Computed values

Compound & Symmetry & Functional & Conduction-band effective mass [m_e] \\
\hline
Cs2NaIrO6 & Fm-3m & TASK & 1.30 \\